DFT results

| Compound | System | Theory | Remark | Result |
|---|---|---|---|---|
| a-SiO₂ with 4.1 OH/nm² | etch step (*O)3SiF + HF(g) + H2O(g) → (*O)2SiF2 + *OH + H2O(g) (HF breaking the Si-O back bond, with H2O as the proton's relay), one Si at the site coordinated before the step to F at 1.59 Å and O at 1.60, 1.62 and 1.63 Å, 1.45 nm² simulation cell | transition-state theory on ωB97M-V//r2SCAN+rVV10 | r2SCAN+rVV10 missed its lab check on barriers; a higher saddle may lie on the way; one patch of a glass that a learned potential made; one site of one small amorphous model; the reference surface relaxed to a lower form; the surface is metastable, as it has a lower form | log10 of the rate constant of crossing the barrier in s⁻¹ (from the adsorbed state, 25 °C) -0.2; log10 of the rate constant of crossing the barrier in s⁻¹ (from the adsorbed state, 250 °C) 4.7; log10 of the rate constant of crossing the barrier in s⁻¹ (from the adsorbed state, 600 °C) 7.3 |
| wurtzite-structure GaN with 8.33% of its cation sites occupied by La | 0 GPa, Ga₄₄La₄N₄₈ quasirandom supercell, single configuration, one polar domain | DFT-PBEsol | the same calculation in r2SCAN+rVV10 missed its lab check | piezoelectric constant d33 4.3 pm/V; piezoelectric constant d31 -2.2 pm/V; piezoelectric constant d15 -4.8 pm/V; piezoelectric constant d33,f of a clamped film (along c) 2.93 pm/V |